DFT results

r²SCAN predicts that AuBr4In (space group R-3m, #166) (remark: doubtful: it includes the strain energy of another functional's geometry) has a formation energy from the elements of -0.49 eV/atom.